First-principles data

Q: What does r²SCAN give for cubic rocksalt (B1) Al0.75Sc0.25N with calcium and hafnium substituting 2.08% and 2.08% of the cations, respectively (zero external stress, random alloy modelled by one Al34Sc12HfCaN48 SQS) (remark: not checked against measurements)?
A: The a-axis lattice constant is 4.209 Å.

Task: estimate the PBE0-D3(BJ)//ωB97X-D3(BJ) result for H-atom loss on electron ionization of gaseous LuH3 (products: LuH2⁺ + H + 2 e⁻) (remark: not checked against measurements).
Answer: E_th (thermochemical, 0 K) 9.37 eV

Task: estimate the HSE06 result for wz-Al0.67Sc0.33N with Ge and compensating vacancies on 6.25% and 2.08% of the cation lattice sites, respectively (zero external stress, random alloy modelled by one Al28Sc16Ge3N48 SQS, no domain walls) (remark: not checked against measurements).
Answer: elastic modulus C11 298 GPa, elastic modulus C12 140 GPa, elastic modulus C13 122 GPa, elastic modulus C33 200 GPa and elastic modulus C44 98 GPa

Q: What does PBEsol + Boltzmann transport give for fcc Cu(100) with one adsorbed Cu atom per cell (in-plane cell area 102 Å²) (remark: the same calculation in r2SCAN missed its lab check)?
A: The surface diffuseness 1 − p (0 = fully specular) is 0.149, the thickness-normalised excess resistivity Δρ·d for one surface of a thick film is 1.71 μΩ cm nm, the diffuse scattering cross-section per defect, σ_diff is 14.6 Å² and the defect-induced increase in the resistivity-thickness product, scaled to a defect density of 1 nm⁻² is 1.68 μΩ cm nm.

Task: estimate the optB88-vdW//rev-vdW-DF2 result for the elementary step CH3CH(CH3)CH3* + * → CH3C(CH3)CH3* + H* on Ru(10-15) (remark: not checked against measurements).
Answer: ΔE_rxn (species adsorbed separately) -0.17 eV

Q: What does scalar-relativistic r2SCAN give for a pair of neutral Be and Al atoms in vacuum (pair energy minus the sum of the isolated-atom energies, lowest state found) (remark: not checked against measurements)?
A: The two-body interaction energy at 2 Å separation is -0.394 eV and the two-body interaction energy at 2.2 Å separation is -0.848 eV.

Q: What does RPBE give for Ge diffusion along the Σ5 (210)[001] symmetric tilt grain boundary in fcc Al (remark: the same calculation in r2SCAN missed its lab check)?
A: The ΔE_seg (reference: most stable solute site in bulk Al, negative = segregation favored) is -0.29 eV.

Q: What does RPBE//r2SCAN+rVV10 give for the etch step *RhF + *F → RhF2(g) (the Rh is an adatom, and takes F from the terrace) on Rh(111) with 9.1×10¹⁴ F/cm² on its terrace (cell area 0.99 nm²) (remark: not checked against measurements; another form of the site takes a further ligand with no barrier; its electronic state is in doubt; r2SCAN+rVV10's magnetism here may be an artefact; the open-shell product is less sure)?
A: The reaction energy to the separated products is 0.06 eV.